Computed values

With DFT-LDA, we obtain for the (11-20) surface of Rh3Co4 in R-3m (6.5 Å film) a density of states within about 0.2 eV of the Fermi level of 1.599 states/eV per atom and a largest spin moment on one atom of 1.903 μB.

Calculations on the Ti2WNi(110) surface in P4/mmm, #123 (8.8 Å film) with GGA-PBEsol yield a surface energy of 2.50 J/m².

Calculations on the (100) surface of Mn3Ni in I4/mmm (3.5 Å film) with GGA-PBEsol yield a work function of 3.82 eV.

With HSE12s, we obtain for Ra2TeF2 in I4/mmm, #139 a calculated smallest direct gap of 3.306 eV.

With HSE, we obtain for Al substituting for Ge in a sheet of GeS (1 in 16) (remark: doubtful) an ionization potential of 5.18 eV.

With r²SCAN, we obtain for AcTlSe2 in R-3m, #166 (remark: doubtful) a mean electron mass of 0.88 electron masses.

With PET-OMat-S (machine-learned potential), we obtain for the Fe_Mn defect in MnIr3 in I4/mmm, #139 (1 in 8) a substitution energy of 0.46 eV.

Calculations on the Nb_W defect in Na2WO4 in I41/amd, #141 (1 in 4) with DFT-LDA yield a net spin moment of the cell of 1 μB and a largest spin moment on one atom of 0.221 μB.

With GGA-PBEsol, we obtain for NiPd2Fe in P4/mmm, #123 a density of states within about 0.4 eV of the Fermi level of 0.956 states/eV per atom, a spin polarisation near the Fermi level of -60.28 % and a largest spin moment on one atom of 3.206 μB.

Calculations on Zr substituting for La (next to 4 Al and 4 Mg) in MgLa3Al2 in P-3m1 (1 in 18) with HSE yield a density of states within about 0.4 eV of the Fermi level of 0.518 states/eV per atom.

Calculations on the Ru3Ga2Al(010) surface in Cmmm, #65 (19.0 Å film) with r²SCAN yield a work function of 4.67 eV.

With HSE12s, we obtain for the neutral Al_Zn defect in Y3Zn2Al7 in R-3m, #166 (48-atom cell) (remark: doubtful) a density of states within about 0.4 eV of the Fermi level of 0.297 states/eV per atom.